Simulation summary

[LDA] monoclinic InGaNAs (space group Cm, #8): density of states within about 0.4 eV of the Fermi level = 0.139 states/eV per atom
[BEEF-vdW] SnSi7C2Ge6 (space group Imm2), neutral Si-on-Ge antisite (site 1 of 3), 32-atom cell: density of states within about 0.4 eV of the Fermi level = 0.180 states/eV per atom
[HSE] cubic Nb6MnRh (space group Pm-3, #200): density of states within about 0.4 eV of the Fermi level = 0.590 states/eV per atom
[GGA-PBEsol] tetragonal Fe3PtAl4 (space group P4/mmm, #123), neutral Fe-site vacancy (V_Fe) (site 1 of 3), 32 atoms/cell: density of states within about 0.4 eV of the Fermi level = 0.810 states/eV per atom, spin polarisation near the Fermi level = -30.02 %, largest spin moment on one atom = 1.183 μB
[HSE] hexagonal Hf3GeN2 (space group P63/mmc, #194): density of states within about 0.4 eV of the Fermi level = 0.245 states/eV per atom
[HSE] tetragonal Ba2AuIn3Al4 (space group P-4m2, #115), neutral Ba-site vacancy (V_Ba), 30 atoms/cell: density of states within about 0.4 eV of the Fermi level = 0.344 states/eV per atom
[r²SCAN] tetragonal Ba2PdAu3Zn4 (space group P-4m2, #115), neutral Au antisite on the Zn site (Au_Zn) (site 3 of 3), 30 atoms/cell: density of states within about 0.4 eV of the Fermi level = 0.425 states/eV per atom
[GGA-PBEsol] monoclinic Ba9Ge4O (space group C2/m, #12), neutral Ba-site vacancy (V_Ba) (14-fold site), 28 atoms/cell (remark: doubtful: it relaxed to a cell whose proportions differ from the given one's by over 8%): density of states within about 0.4 eV of the Fermi level = 0.687 states/eV per atom
[r2SCAN+SOC] triclinic In4Ga2N5As (space group P1, #1), neutral Ga interstitial (Ga_i), 24 atoms/cell (remark: doubtful: a label or description may not fit the structure that was computed): density of states within about 0.4 eV of the Fermi level = 0.146 states/eV per atom
[OFR2] tetragonal AgAl5 (space group P4/mmm, #123): density of states within about 0.4 eV of the Fermi level = 0.371 states/eV per atom
[GGA-PBEsol] tetragonal PtAu2 (space group I4/mmm, #139): density of states within about 0.4 eV of the Fermi level = 0.486 states/eV per atom
[GGA-PBEsol] rhombohedral Ca4RhAg3 (space group R-3m, #166), neutral Ca interstitial (Ca_i), 32 atoms/cell: density of states within about 0.4 eV of the Fermi level = 0.519 states/eV per atom
[vdW-DF3-opt2] rhombohedral GeSi3C (space group R3m, #160): density of states within about 0.4 eV of the Fermi level = 0.113 states/eV per atom
[HSE] TiAl3-type Pd3In (space group I4/mmm, #139): density of states within about 0.4 eV of the Fermi level = 0.286 states/eV per atom
[GGA-PBEsol] tetragonal GdRu2Si2 (space group I4/mmm, #139), Ga substituting for Si (Ga_Si), x_Ga = 25%: density of states within about 0.4 eV of the Fermi level = 0.573 states/eV per atom, spin polarisation near the Fermi level = -4.91 %, net spin moment of the cell = 14.39 μB, largest spin moment on one atom = 7.044 μB
[r2SCAN+D3(BJ)-ATM] rhombohedral Y8As4PSe3 (space group R-3m, #166): density of states within about 0.4 eV of the Fermi level = 0.281 states/eV per atom
[r²SCAN] rhombohedral Zr2Al2Si2C5 (space group R-3m, #166), Ga substituting for Al (Ga_Al), x_Ga = 12.5% (remark: doubtful: differences from other cells or methods may come from unequal k-meshes, smearings or other settings): density of states within about 0.4 eV of the Fermi level = 0.130 states/eV per atom
[HSE] Ti6Ni7Al16 (space group Fm-3m), neutral Ni-on-Ti antisite, 29-atom cell: density of states within about 0.4 eV of the Fermi level = 0.306 states/eV per atom
[HSE] monoclinic Pt5Sn (space group C2/m, #12): density of states within about 0.4 eV of the Fermi level = 0.573 states/eV per atom
[r²SCAN] Ta2NbWCo2 (space group Fmm2): density of states within about 0.4 eV of the Fermi level = 0.849 states/eV per atom
[HSE03] tetragonal V3B2 (space group P4/mbm, #127): density of states within about 0.4 eV of the Fermi level = 0.287 states/eV per atom
[GGA-PBEsol] cubic LaAg4Zn (space group F-43m, #216), Au substituting for Ag (Au_Ag), site fraction 1/16: density of states within about 0.4 eV of the Fermi level = 0.460 states/eV per atom
[HSE] cubic Pd2AgSe4 (space group Fd-3m, #227): density of states within about 0.4 eV of the Fermi level = 0.430 states/eV per atom
[r2SCAN+SOC] tetragonal Hf2Ge (space group I4/mcm, #140), Ru substituting for Hf (Ru_Hf), site fraction 1/16: density of states within about 0.4 eV of the Fermi level = 0.466 states/eV per atom